HSE06 hybrid DFT gives BeZn3Te4 (space group P-43m) a computed widest gap near the Fermi level of 2.728 eV and a computed gap between filled and empty levels of 2.728 eV.

DFT (PBEsol) predicts that K2IrO4 (space group C2/m) has a bulk modulus of 62 GPa.

HSE06 hybrid DFT predicts that Nb_Ta (site 1 of 2) in triclinic BiTaO4 (1 in every 4 substituted) has a substitution energy of 0.74 eV.

PET-OMAD-S (machine-learned potential) gives K3NaH4S4 (space group P1) a volume of 27.7 Å³/atom.

DFT (PBEsol) predicts that Se_P (next to 3 Pd) in La2PtPdP2 (space group P-6m2) (1 in every 8 substituted) has a substitution energy of -0.04 eV.

DFT (PBEsol) gives the (101) surface of Nb5IrRh4 (space group P4/mmm) (11.2 Å film) a surface energy of 2.82 J/m2.

HISS+SOC gives SrCuInSe3 (space group P21/m) a computed band gap of 1.50 eV.

r2SCAN meta-GGA gives S substituting for N in V3PdN (space group R-3m) (1 in 7) a density of states within about 0.4 eV of the Fermi level of 0.942 states/eV per atom.

r2SCAN meta-GGA gives Sr4Hf3TiO11 (space group Pm) a mean distance from Ti to its 5 nearest neighbours of 2.000 Å and a mean distance from Hf to its 5 nearest neighbours of 2.061 Å.

r2SCAN meta-GGA predicts that Zn_Ge (next to 2 Ge, 3 Mo, 3 Si and 2 W) in WMoSiGe3 (space group Amm2) (1 in every 18 substituted) has a density of states within about 0.4 eV of the Fermi level of 0.248 states/eV per atom.

MACE-MPA-0 (machine-learned potential) predicts that Li substituting for Mg in MgYAu2 (space group P63/mmc) (1 in 8) has a substitution energy of 0.15 eV.

r2SCAN+D3(BJ) gives a neutral Cu interstitial in SrCaCu2F8 (space group I-4) (24-atom cell) a net spin moment of the cell of 3 μB and a largest spin moment on one atom of 0.688 μB.

HSEsol gives CsCl-type UAs(110) (9.8 Å thick layer) (remark: doubtful: it includes the strain energy of another functional's geometry) a surface energy of 0.98 J/m2.

r2SCAN+SOC predicts that LaScPd2Ga2(10-10) (space group P-3m1) (3.8 Å thick layer) has a surface energy of 1.53 J/m2.

HISS gives Rh3Co7 (space group Amm2) a density of states within about 0.2 eV of the Fermi level of 0.366 states/eV per atom, a spin polarisation near the Fermi level of -36.86 % and a largest spin moment on one atom of 2.260 μB.

r2SCAN meta-GGA predicts that SrCaCdP2 (space group Cmc21) has an elastic Debye temperature of 324.6 K.

HSEsol predicts that Y2AgSe(110) (space group Cmcm) (7.8 Å thick layer) has a computed band gap of 0.00 eV.

DFT (PBEsol) gives the (0001) surface of Ti6Al2O (space group P-3m1) (4.6 Å film) a surface energy of 2.34 J/m2.

DFT (PBEsol) gives Zr2Ti2As4TeSe3 (space group C2) an energy of formation of -0.99 eV/atom.

r2SCAN meta-GGA predicts that In_Al (site 4 of 6) in AgCu3Al6 (space group P3m1) (1 in every 24 substituted) has a lattice constant a of 4.186 Å, a lattice constant c of 10.22 Å, a mean distance from the doped site to its 6 nearest neighbours of 2.636 Å and a change in volume per atom of 1.343 %.

DFT (PBEsol) predicts that Sn_Al (site 2 of 3) in InAl3P3As (space group P1) (1 in every 12 substituted) has a substitution energy of 1.81 eV.

vdW-DF3-opt1 predicts that a 2D sheet of ordered PtS0.5Te1.5 has an ionization energy of 4.89 eV.

SevenNet-l3i5 (machine-learned potential) predicts that neutral Ge_Pt (next to 3 Ge, 5 Pt and 2 Si) in ordered Pt3Ge1.5Si0.5 (space group C2/m) (30-site supercell, all Δμ = 0 relative to the elemental phases) has a defect formation energy of 1.01 eV.

optB88-vdW gives Co_Mn in G-phase MnAl12 (1 in every 4 substituted) (remark: doubtful: it includes the strain energy of another functional's geometry) a substitution energy of 0.14 eV.

HSE12s predicts that Y6PdBi2(10-10) (space group P-62m) (21.7 Å thick layer) has a density of states within about 0.2 eV of the Fermi level of 0.954 states/eV per atom.

DFT (PBEsol) gives neutral Ti_Al (site 1 of 3) in TiCu2Al3 (space group Pm) (24-site supercell, all Δμ = 0 relative to the elemental phases) a defect formation energy of 0.29 eV.

HSE06 hybrid DFT predicts that Fe8Al2Si(100) (space group C2/m) (10.0 Å thick layer) has a density of states within about 0.2 eV of the Fermi level of 0.313 states/eV per atom, a spin polarisation near the Fermi level of -14.25 % and a largest spin moment on one atom of 3.167 μB.

MVS gives neutral V_Al (site 2 of 3) in PtCuAl6 (space group Pmmm) (32-atom host supercell) a density of states within about 0.4 eV of the Fermi level of 0.339 states/eV per atom.

r2SCAN meta-GGA predicts that a neutral Rh-on-Sb antisite in Ba6RhSb2 (space group P31m) (27-atom cell, from the pure elements) (remark: doubtful: it includes the strain energy of another functional's geometry) has a defect formation energy of 2.81 eV.

r2SCAN meta-GGA predicts that Cl_O (next to 1 Nb) in ZrNbO4F (space group P2221) (1 in every 16 substituted) (remark: doubtful) has a net spin moment of the cell of 0.331 μB and a largest spin moment on one atom of 0.078 μB.

r2SCAN meta-GGA predicts that Zn_Pt in filled skutterudite ThPt4Ge12 (1 in every 8 substituted) has a lattice constant a of 8.632 Å, a mean distance from the doped site to its 6 nearest neighbours of 2.531 Å and a change in volume per atom of 0.162 %.

HSE12 gives Co4Ga3Ge(110) (space group P4/mmm) (6.0 Å thick layer) a density of states within about 0.2 eV of the Fermi level of 0.130 states/eV per atom, a spin polarisation near the Fermi level of 64.64 % and a largest spin moment on one atom of 1.840 μB.